First-principles data

At the DD-PBE0 on HSE06 geometries level, Ca on Hf's site next to S on O's site in monoclinic HfO2 (space group P21/c) (charge +1, spin 1/2, on the O site with 3 Hf at a mean 2.08 Å, about C1 symmetry, nucleus: Hf with 6 O at 2.02 to 2.20 Å and 1 S at 2.50 Å, 2.5 Å from the atom with the most spin) (remark: this charge is never the stable one; the isotropic part lacks core polarization) shows an isotropic ¹⁷⁷Hf hyperfine coupling a of -10.1 MHz and an axial ¹⁷⁷Hf hyperfine coupling b (A∥ = a + 2b) of 0.73 MHz.
According to r2SCAN+rVV10, polar orthorhombic HfO2 (No. 29) with 3.12% of the anions replaced by N and 1.56% of the O sites vacant to balance charge ((001) film at 0% biaxial strain, Hf32O61N2 cell) has a volume per cation site of 33.21 Å³, a mean polar displacement of the anions from their fluorite sites of 0.274 Å and a mean in-plane stress (positive if tensile) of 0.0 GPa.
According to rev-vdW-DF2, the reaction IrF6* → IrF5* + F* on Si-terminated IrSi(011) (axes b < a < c) precovered with 19.1 Ir per nm² (1.57 nm² cell) (remark: this method missed its lab check on clean surfaces' barriers; the surface itself rearranges) has an activation barrier from the adsorbed reactant of 0.09 eV and an energy of the transition state relative to the gas-phase reactant of -2.33 eV.
According to optB88-vdW//rev-vdW-DF2, C2H5 adsorbed on Mo(110) precovered with 5.3 Br per nm² (1.12 nm² cell) (remark: the same calculation in rev-vdW-DF2 missed its lab check on clean surfaces; the layer rearranges into a higher form than its reference, and a lower one may exist) has a formation energy (against CH4(g) and H2(g)) of 1.13 eV and a change in adsorption energy from the clean surface (positive if weaker) of 0.64 eV.
At the r2SCAN ΔSCF on r2SCAN+rVV10 geometries level, a B atom (bonded to 3 F, and to N of the surface) of intact adsorbed BF3 on clean, distorted cubic TaN(100) surface (coverage 0.65 per nm²) (remark: not checked against measurements; the thin slab distorts; the surface is metastable, as it has a lower form; the slab is probably too thin, so it may be 0.4 eV off) shows a core-level B 1s binding-energy shift (relative to B bonded to 3 F in gaseous BF3, after adding the adsorbate-free surface's work function) of -5.30 eV, an initial-state part of the B 1s shift (relative to B bonded to 3 F in gaseous BF3, after adding the adsorbate-free surface's work function) of -1.43 eV and a final-state (screening) part of the B 1s shift (relative to B bonded to 3 F in gaseous BF3, after adding the adsorbate-free surface's work function) of -3.87 eV.
At the r2SCAN + transition-state theory level, H_i in low-density a-InGaZnO4 (ρ = 4.75 g/cm³) (168-atom sample no. 2) (remark: a learned potential made the glass; the activation energy is too high, to judge by measurements) shows a log10 of the defect's diffusivity in cm²/s (at 100 °C, Fermi level at the conduction band minimum, with trapping at charge -1) of -21.4.
According to HSE06-D3(BJ)//r2SCAN+rVV10, the etch step (*C)2CH2 + H(g) → (*C)CH3 + *C• (H• breaking the C-C back bond; once the site has reacted with 1 H2) on diamond(100)-(2×1), with one H on each dimer atom (1.01 nm² cell) (remark: this method missed its lab check on barriers; semilocal DFT tends to lower or remove radicals' barriers) has an activation barrier (from the adsorbed state) of 1.54 eV, a transition-state energy (relative to the separated reactants) of 1.51 eV, a reverse barrier of 1.44 eV and an overall barrier (largest rise from any state to a later one) of 1.54 eV.
At the r2SCAN ΔSCF on r2SCAN+rVV10 geometries level, an O atom (in C5HF6O2; bonded to C, and to Ti of the surface; one of 2 alike) of reacted hexafluoroacetylacetone (enol) (split into C5HF6O2 (on Ti) and H (on O)) on bare rutile TiO2(110) (coverage 0.87 per nm²) (remark: not checked against measurements; other products may be lower) shows a core-level O 1s binding-energy shift (relative to O bonded to C in gaseous Hhfac) of -1.13 eV, an initial-state part of the O 1s shift (relative to O bonded to C in gaseous Hhfac) of 0.51 eV and a final-state (screening) part of the O 1s shift (relative to O bonded to C in gaseous Hhfac) of -1.64 eV.